Simulation summary

## the reaction Mo(N(CH3)2)(NH)* + H* → Mo(NH)* + HN(CH3)2* on Mo/N-terminated β-Mo2N(001)
RPBE//rev-vdW-DF2 results
remark: this method puts whole depositions too far uphill; the program warned about an electronic state
ΔE_rxn (species adsorbed separately): 1.02 eV